DFT results

a (110)-oriented chalcopyrite CuGaSe2 surface (thickness t = 4.0 Å) was studied in PBEsol, where its surface energy per unit area equals 0.36 J m-2.